First-principles data

We ran r2SCAN ΔSCF on r2SCAN+rVV10 geometries on a surface As atom (bonded to 3 Ga, and to Zr of the adsorbate; 0.1 Å below the adsorbate-free surface's top heavy atom) beside intact adsorbed ZrCp(NMe2)3 on pristine GaAs(110) (coverage 0.74 per nm²) (remark: its lab check passed, but had no case like this) and found that its core-level As 3d5/2 binding-energy shift (relative to the substrate's own line) is -0.37 eV, its initial-state part of the As 3d5/2 shift (relative to the substrate's own line) is -0.49 eV and its final-state (screening) part of the As 3d5/2 shift (relative to the substrate's own line) is 0.12 eV.
When an As atom (bonded to 3 H, and to Hf of the surface) of intact adsorbed AsH3 on bare (001) surface of monoclinic HfO₂ (coverage 0.95 per nm²) is calculated with PBEsol ΔSCF on r2SCAN+rVV10 geometries (remark: not checked against measurements; the surface is metastable, as it has a lower form), the core-level As 3d5/2 binding-energy shift (relative to As bonded to 3 H in gaseous AsH3) is -0.25 eV.
We ran HSE06 ΔSCF on r2SCAN+rVV10 geometries on a surface As atom (bonded to 2 Ga and In, and to F of the adsorbate; 0.7 Å below the adsorbate-free surface's top heavy atom) beside reacted SF6 (split into F3S (with no bond to the surface), F (on In), F (on As) and F (on Ga)) on pristine In₀.₅Ga₀.₅As(110) (coverage 0.69 per nm²) (remark: its lab check passed, but had no case like this; the alloy is an ordered stand-in; other products may be lower) and found that its core-level As 3d5/2 binding-energy shift (relative to the substrate's own line) is 1.43 eV.
When an As atom (bonded to 3 Pd of the surface) of reacted AsH3 (split into As (on Pd) and 3 × H (on Pd)) on bare Pd(111) (coverage 0.95 per nm²) is calculated with RPBE ΔSCF on r2SCAN+rVV10 geometries (remark: not checked against measurements; other products may be lower), the core-level As 3d5/2 binding-energy shift (relative to As bonded to 3 H in gaseous AsH3, after adding the adsorbate-free surface's work function) is -2.98 eV.